First-principles data

compound & symmetry & system & theory & result \\
\hline
W2RhCo & I4/mmm & Zr substituting for W, 1 in 16 & r²SCAN+SOC & electronic density of states near the Fermi level (within about 0.4 eV) 0.611 states/eV per atom \\
SrPt2ZnIn & I-4m2 & Cd_Zn, 1 out of 5 & HSE06 & electronic density of states near the Fermi level (within about 0.4 eV) 0.358 states/eV per atom \\
NbRh & P4/mmm & Mn_Nb, 1 out of 16 & AM05 & electronic density of states near the Fermi level (within about 0.4 eV) 0.791 states/eV per atom \\
V2Ru3Ir3 & Pm & neutral Ru_V (site 1 of 2), simulation box of 32 atoms & HSE06 & electronic density of states near the Fermi level (within about 0.4 eV) 0.561 states/eV per atom \\
Y2O & Fddd & - & r2SCAN & electronic density of states near the Fermi level (within about 0.4 eV) 0.592 states/eV per atom \\
La2CoZnBi & P4/mmm & - & PBEsol & electronic density of states near the Fermi level (within about 0.4 eV) 0.452 states/eV per atom \\
SrGa2Al & Pnma & - & WC & electronic density of states near the Fermi level (within about 0.4 eV) 0.326 states/eV per atom \\
Zr3AuC & Cmcm & neutral v_Zr (15-fold site), simulation box of 30 atoms & HISS & electronic density of states near the Fermi level (within about 0.4 eV) 0.499 states/eV per atom \\
NbVW2 & F-43m & Mn substituting for V, 1 in 8 & r²SCAN+SOC & electronic density of states near the Fermi level (within about 0.4 eV) 0.769 states/eV per atom \\
MgRh2Pt & P4/mmm & Ca substituting for Mg, 1 in 8 & mBEEF & electronic density of states near the Fermi level (within about 0.4 eV) 0.747 states/eV per atom \\
211 MAX phase Nb2AlC & - & Cr_Al, 1 out of 8 & HSE12s & electronic density of states near the Fermi level (within about 0.4 eV) 0.335 states/eV per atom; spin polarisation of the electronic states near the Fermi level 5.63 %; net magnetic moment of the simulation cell (spin only) 3.397 Bohr magnetons; maximum atom-resolved spin moment 4.048 Bohr magnetons \\
TiMo5Al2 & P-4m2 & Zn_Al, 25% Zn doping & r²SCAN+SOC & electronic density of states near the Fermi level (within about 0.4 eV) 0.716 states/eV per atom \\